Simulation summary

| Compound | Symmetry | Case | Theory | Remark | Result | experiment |
|---|---|---|---|---|---|---|
| monoclinic Mg2ZnO3 | P2_1/m, No. 11 | v(O)⁰ center (next to 5 Mg and 1 Zn), calculated in a cell of 24 atoms | HSE03 | - | theoretical largest energy gap near the Fermi level 2.917 eV; theoretical HOMO-LUMO gap 2.917 eV | - |
| InGaAlN3 | Imm2 | neutral N vacancy (next to 2 Ga and 2 In), 30-atom cell | GGA-PBEsol | - | theoretical largest energy gap near the Fermi level 1.947 eV; theoretical HOMO-LUMO gap 0.000 eV | - |
| theta-Al2O3 | - | (100) slab, film 17.4 angstroms in thickness | HSE06@PBE | - | theoretical bandgap energy 6.0 eV | bulk Al2O3 (θ, C2/m): band gap = 7.4 eV |
| BaGa2As2 | P21/c | (010) surface, 15.2 Å film | PET-OMat-S (machine-learned potential) | - | surface energy γ 0.7 J m⁻² | - |
| In2Ga4As5N | Cm | - | PET-OMat-S (machine-learned potential) | doubtful: the cell and its end members may not have kept one structure | ΔH_mix relative to InGa2N3 (Cmc21) and InGa2As3 (Cmc21) 119.3 meV/atom | - |
| NbTi3Si4 | Pmmm | neutral Si vacancy (site 1 of 2), 32-atom cell | GGA-PBE | - | density of states within about 0.4 eV of the Fermi energy 0.687 states/eV per atom | - |
| rhombohedral ordered Hf0.5Ti0.5C | R-3m, No. 166 | (10-10) slab, film 4.6 angstroms in thickness | GGA-PBE | - | E_vac − EF 3.6 eV | - |
| trigonal GaAl2PAs2 | P3m1, No. 156 | (11-20) slab, film 4.0 angstroms in thickness | r²SCAN | - | E_vac − E_VBM 5.9 eV | - |
| Cd2AsCl | R3m | - | GGA-PBEsol | doubtful | Voigt–Reuss–Hill shear modulus 9.30 GPa; VRH Young's modulus 25.49 GPa; elastic modulus C11 68.05 GPa; elastic modulus C12 42.99 GPa; elastic modulus C13 17.00 GPa; elastic modulus C33 35.20 GPa | - |
| orthorhombic BeGeCTe | I2_12_12_1, No. 24 | v(Be)⁰ center, biaxially strained by +3% in the (010) plane (ordered-cell indices), supercell of 32 atoms, chemical potentials of the pure elements | GGA-PBEsol | - | formation enthalpy 1.7 eV | - |
| C11b Hf2Cu | - | Hf(Cu)⁰ center, biaxial ε∥ = -0.8% on (001), 27 atoms/cell | r²SCAN | - | density of states within about 0.4 eV of the Fermi energy 0.726 states/eV per atom | - |
| hexagonal Al2CO | P-6m2, No. 187 | (11-20) slab, film 6.9 angstroms in thickness | HSE06@PBE | - | theoretical bandgap energy 3.2 eV | - |